First-principles data

Compound  Symmetry  System  Theory  Remark  Result
TaMoN  P4/nmm, #129  Ni_Mo center, substitution level 1/8  LDA  -  electronic density of states near the Fermi level (within about 0.4 eV) 0.434 states/eV per atom
In3Ga4P5As2  R3m, #160  -  HSE06  -  calculated widest DOS gap near the Fermi level EF 1.087 eV; calculated occupied-unoccupied gap 1.087 eV
Mg2SSe  Pmmn, #59  (100) facet, film 9.4 angstroms in thickness  HSE06@PBE  -  calculated electronic band gap 2.1 eV
VSe2  P-6m2, #187  sheet, 1-layer-thick film  LDA  -  electronic density of states near the Fermi level (within about 0.2 eV) 0.633 states/eV per atom; spin polarization around the Fermi energy -6.78 %; maximum atom-resolved spin moment 0.747 Bohr magnetons
Sc2C  P-3m1, #164  Pb_Sc center, substitution level 1/18  LDA  -  electronic density of states near the Fermi level (within about 0.4 eV) 0.814 states/eV per atom
Mo2SSe2Te  Cm  -  LDA  -  direction-averaged hole mass mh (harmonic mean) 1.276 m_0
Ge3C2  I-4m2, #119  -  PBEsol  -  electronic density of states near the Fermi level (within about 0.4 eV) 0.169 states/eV per atom
Tl2CrF6  P-3m1  -  WC  -  total magnetic moment per atom 0.2 Bohr magnetons per atom
Ba2VS4  I4/mmm, #139  (001) facet, film 15.6 angstroms in thickness  PBEsol  -  electronic density of states near the Fermi level (within about 0.2 eV) 0.430 states/eV per atom; spin polarization around the Fermi energy 78.48 %; maximum atom-resolved spin moment 0.610 Bohr magnetons
SrPtAgGa2  P4/nmm  -  r²SCAN  -  V/N 21 Å^3/atom
V3Co7  C2/m, #12  (100) facet, film 12.4 angstroms in thickness  PBEsol  doubtful  electronic density of states near the Fermi level (within about 0.2 eV) 0.834 states/eV per atom; spin polarization around the Fermi energy -15.76 %; maximum atom-resolved spin moment 1.003 Bohr magnetons
Ti2W3  -  (0001) film, ~9 Å thick ({111} of the parent cubic lattice), outermost Ti replaced by Ta  HSE06  -  calculated electronic band gap 0.0 eV